First-principles data

ordered Hf0.5Zr0.5O2 [Pc], F–C complex (F_{O}–C_{O}), polar orthorhombic phase, Hf and Zr in alternate (001) planes, charge -2, spin 1/2, on the O site with 1 Hf and 2 Zr at a mean 2.11 Å and the O site with 2 Hf and 2 Zr at a mean 2.19 Å, about C1 symmetry, nucleus: Zr with 7 O at 2.08 to 2.22 Å, 3.31 Å from the atom with the most spin by HSE06 (remark: not checked against measurements) -> quadrupole interaction constant eQV_zz/h for zirconium-91 13.5 MHz, asymmetry of the EFG tensor 0.43
monoclinic ZrO2 [P21/c], F–Nb complex (F_{i}–Nb_{Zr}), charge -1, spin 1/2, about C1 symmetry, nucleus: Zr with 7 O at 2.04 to 2.30 Å, 3.8 Å from the atom with the most spin by r2SCAN on HSE06 geometries (remark: not checked against measurements) -> quadrupole interaction constant eQV_zz/h for zirconium-91 -28.3 MHz